DFT results

Within PET-MAD-S 1.6+D3(BJ) (machine-learned potential), ordered Sb2Se0.5Te2.5 (R3m) is found to have an E_form of -0.17 eV atom⁻¹. Within PET-OMat-S (machine-learned potential), HfPd3Co3Ge4 (Pm) is found to have an atomic volume of 14.7 Å^3/atom. The (100) surface of Al4Ba3 (Immm) (11.4 Å thick layer) was studied in HISS, where its D(E) averaged from about 0.2 eV below to about 0.2 eV above E_F equals 0.857 states/eV per atom. Within LDA, a thin (110)-oriented layer of In5AgMg4 (≈9-Å-thick layer) is found to have a theoretical VBM–CBM gap of 0.00 eV. Within r2SCAN+D3(BJ), the (001) surface of FrVTe2 (C2/c) (11.3 Å film) (remark: doubtful: it includes the strain energy of another functional's geometry) is found to have a surface energy γ of 0.45 J m-2. Within PET-OMat-S (machine-learned potential), the (10-10) surface of Fe3Cr3GeAs2 (P-62m) (5.1 Å thick layer) is found to have a surface energy γ of 1.65 J m-2. Within r2SCAN, the (11-20) surface of Ru3Rh3Co (R3m) (6.6 Å film) is found to have a D(E) averaged from about 0.2 eV below to about 0.2 eV above E_F of 1.075 states/eV per atom, a spin polarization ratio near the Fermi energy of -9.15 % and a largest atomic spin magnetic moment of 2.229 μ_B. A Lu-on-Y substitution in Pt9Y2Sb (P4/mmm) (1-in-4 replacement) was studied in PBEsol, where its D(E) averaged from about 0.4 eV below to about 0.4 eV above E_F equals 0.499 states/eV per atom. Within r2SCAN, a neutral missing Cl atom (3-fold site) in Ca2RbCl5 (Immm) (32-atom cell, μ_i = μ_i(pure element)) is found to have a formation energy E_f of 4.81 eV. Within r2SCAN+D3(BJ), VSe2H (R3m) is found to have an atomic volume of 14.9 Å^3/atom. Within HSEsol, an As-on-Sn substitution in Sn2CuPd9 (P4/mmm) (1-in-4 replacement) is found to have a D(E) averaged from about 0.4 eV below to about 0.4 eV above E_F of 0.558 states/eV per atom. Within r2SCAN, the (010) surface of germania (Pna2_1) (7.2 Å thick layer) is found to have an ionisation energy of 8.16 eV. Within LDA, the (11-20) surface of Ge3Si6C (R3m) (7.5 Å thick layer) (remark: doubtful: the cells may differ in a second way, such as a distortion that only some of them made, so their differences needn't come from the stated change) is found to have an electron work function of 4.91 eV. In experiments on CdTe (phase not stated), the ionisation energy is 5.78 eV (photothreshold). The (001) surface of cadmium telluride (Pnma) (11.5 Å thick layer) was studied in MGGAC, where its ionisation energy equals 6.07 eV. A thin (100)-oriented layer of AlZn2Mg2 (~13 Å thick, indexed on the ordered crystal's axes, outermost Mg replaced by Ca) was studied in PBEsol, where its D(E) averaged from about 0.2 eV below to about 0.2 eV above E_F equals 0.425 states/eV per atom. Within LDA, a neutral Ni vacancy (12-fold site) in Ni6In2C (P4/mmm) (36-atom cell) is found to have a D(E) averaged from about 0.4 eV below to about 0.4 eV above E_F of 0.629 states/eV per atom. Within PET-MAD-S 1.6 (machine-learned potential), BiMgCs (P4/nmm) is found to have a softest optical mode frequency at q = 0 (negative if unstable) of 47.80 1/cm. A freestanding sheet of Al2Mg2Se5 (P-3m1) (2 monolayers) was studied in HSE12s, where its theoretical minimum direct energy gap equals 2.311 eV. Within vdW-DF2, a thin (100)-oriented layer of AlZnZr2 (film thickness ca. 11 Å, Miller indices {110} referred to the underlying tetragonal lattice) is found to have an electron work function of 4.06 eV. Within r2SCAN, Sn2ZnTm (P4/nmm) is found to have a total magnetic moment per atom of 0.38 Bohr magnetons per atom. Y5Sc3C2N2S4 (Cm) was studied in r2SCAN, where its E_form equals -1.86 eV atom⁻¹. Within r2SCAN+D3(BJ), Al substituting for Pt in TiPtTe4 (P-3m1) (1 in 4) is found to have a D(E) averaged from about 0.4 eV below to about 0.4 eV above E_F of 0.429 states/eV per atom. The (010) surface of BiMoO4 (Pnc2) (5.4 Å thick layer) was studied in optB86b-vdW, where its D(E) averaged from about 0.2 eV below to about 0.2 eV above E_F equals 0.503 states/eV per atom and its largest atomic spin magnetic moment equals 0.000 μ_B. Within HSE06, a (110) film of Hf2MnRh (about 9 Å thick, with Fe for the outermost Mn) is found to have a total magnetic moment per atom of 0.17 Bohr magnetons per atom.